* B1 Cr5 Si3 [P6₃/mcm], substitutional Nb impurity at the Cr site (8-fold site), sublattice concentration 1/20: SevenNet-0 (machine-learned potential) ΔE_sub 0.03 eV
* Ag3 Cl4 Cu1 [I4̄2m], substitutional Mn impurity at the Cu site, sublattice concentration 1/4: PBEsol+SOC (remark: doubtful: the moment doesn't fit the electron count, so bands are partly filled on this k-mesh) total magnetization of the cell 4.813 μ_B, maximum atom-resolved spin moment 4.219 μ_B, magnitude of the largest atomic orbital magnetic moment 0.004 μ_B
* Ir2 Mg1 Zn6 [R3̄m], (112̄0) surface, 3.6 Å thick layer: DFT (r2SCAN) average nearest-neighbor distance ⟨dNN⟩ 2.520 Å, slab thickness d between the centres of the outermost atoms 2.530 Å, minimum interatomic distance 2.501 Å
* Mo4 S1 Se4 Te3 [Cm], neutral Mo antisite on the Te site (site 1 of 3), supercell size: 24 atoms: DFT (r2SCAN) calculated occupied-unoccupied gap 0.000 eV
* Ga3Al4P6As [Cm]: DFT (r2SCAN) lattice parameter a 16.94 Å, length of lattice vector b 3.887 Å, cell parameter along the c axis 9.517 Å
* Nb5 Te4 [I4/m], (101) surface, 3.4 Å thick layer: hybrid DFT (HSE06) N(E) within ~0.2 eV of EF 0.459 states/eV per atom
* Cd1 Ge2 O6 Sn1 [C2/c]: DFT (LDA) effective mass of electrons 0.92 m_e
* Ga3 Mg2 Pd2 [C2/m], (001) surface, 18.6 Å thick layer: hybrid DFT (HSE06) N(E) within ~0.2 eV of EF 0.279 states/eV per atom
* Rh8 Sn1 [I4/mmm], (001) surface, 5.8 Å thick layer: hybrid DFT (HSE06) (remark: doubtful: the k-mesh, or the interpolation on it, may be too coarse) N(E) within ~0.2 eV of EF 0.968 states/eV per atom
* Ru2 Ta1 [I4₁/amd]: PET-OMAD-S (machine-learned potential) V/N 14.7 Å³/atom
* Al5 Ta4 [I4/mmm]: DFT-PBEsol N(E) within ~0.2 eV of EF 0.373 states/eV per atom, Hill shear modulus 85.25 GPa, Hill Young's modulus EH 216.3 GPa, elastic tensor component C11 279.7 GPa, elastic tensor component C12 65.12 GPa, elastic tensor component C13 116.0 GPa
* Sc2ZrO [P63/mmc], (10-10) surface, 13.6 Å film: vdW-DF3-opt1 calculated band gap 0.00 eV
* Al2 Os1 [I4/mmm]: DFT (LDA) calculated band gap 0.25 eV
* C1 Ga1 Nb1 Ti1 [P6̄m2], substitutional Hf impurity at the Nb site, sublattice concentration 1/8: DFT (r2SCAN) ΔE_sub -0.27 eV
* Rh2AuIn [P4/mmm], Ga substituting for Au, 12.5% Ga: DFT (LDA) N(E) within ~0.4 eV of EF 0.805 states/eV per atom
* Co5 Ir3 Ni2 [P3m1]: MACE-MPA-0 (machine-learned potential) Hill shear modulus 111.6 GPa, Hill Young's modulus EH 291.6 GPa, elastic tensor component C11 459.8 GPa, elastic tensor component C12 204.1 GPa, elastic tensor component C13 141.7 GPa, elastic tensor component C33 388.5 GPa
* Ru3 Sb2 Ti2 [R3m], (112̄0) surface, 10.9 Å thick layer: N12 E_vac − E_CBM 3.71 eV
* Au1 Ca2 Pt1 [P4/mmm], (110) surface, 9.9 Å thick layer: hybrid DFT (HSE06) (remark: doubtful: it includes the strain energy of another functional's geometry) surface energy 0.69 J/m^2
* N4 Y3 Zr2 [P3̄m1], neutral vacancy on the N sublattice (site 1 of 2), 36-atom supercell, referenced to the pure elements: DFT (r2SCAN) defect formation enthalpy ΔHf 4.33 eV
* Mo2 Se3 Te1 [P1̄]: DFT (LDA) (remark: doubtful: it includes the strain energy of another functional's geometry) ΔHf -0.52 eV/atom
* Ga1 In3 S2 Se2 [Pm], substitutional P impurity at the S site (site 1 of 4), sublattice concentration 1/8: r2SCAN+D3(BJ) ΔE_sub 1.97 eV
* Al1 Hg3 Sr2 [P6̄m2]: SG4 ΔHf -0.44 eV/atom
* V [Fd3̄m], (111) surface, 9.9 Å thick layer: DFT (r2SCAN) surface energy 2.94 J/m^2 [experiment: V (bcc, Im-3m): mean surface energy = 2.5 J/m²]
* C2 Te1 Y4 [R3̄m], (112̄0) surface, 3.7 Å thick layer: DFT-PBEsol calculated band gap 0.00 eV
* CuInSn [R-3m], neutral Cu vacancy, 24-atom cell: DFT-PBEsol N(E) within ~0.4 eV of EF 0.398 states/eV per atom
* C5 Hf1 Ti4 [R3̄m]: HISS N(E) within ~0.4 eV of EF 0.086 states/eV per atom
* Cr1 K1 Na2 O4 [I4̄2m], (100) surface, 5.7 Å thick layer: HISS net spin moment 0.12 μB/atom
* Al4 As3 In2 Sb3 [P1], substitutional Sn impurity at the As site (next to 3 Al and 1 In), sublattice concentration 1/6: DFT (r2SCAN) lattice parameter a 4.317 Å, length of lattice vector b 7.418 Å, cell parameter along the c axis 11.47 Å, average distance from the dopant site to its 4 nearest neighbors 2.688 Å, volume change per atom 2.039 %
* α-Ta2C [P-3m1], Ga substituting for Ta, 1 in 18: DFT-PBEsol ΔE_sub 2.72 eV
* Ge1 Si1 [C2], (100) surface, 12.3-Å-thick slab passivated with hydrogen: TPSS E_vac − E_CBM 3.58 eV
* chalcopyrite AgGaS₂, substitutional Sb impurity at the Ga site, sublattice concentration 1/8: DD-r2SCANH calculated largest spacing between adjacent energy levels near the Fermi level 1.913 eV, calculated occupied-unoccupied gap 1.913 eV [experiment: undoped AgGaS2 (I-42d): band gap = 2.62 eV (298 K)]
* Ge2 Pd1 Ru1 Sr1 [I4̄m2], (100) surface, 4.2 Å thick layer: DFT-PBEsol (remark: doubtful) N(E) within ~0.2 eV of EF 0.727 states/eV per atom